When Li2B4O7 in I41cd (at 300 K) is calculated with r²SCAN, the phonon frequency below which 50% of the heat is carried is 63 cm^-1 and the phonon frequency below which 90% of the heat is carried is 313 cm^-1.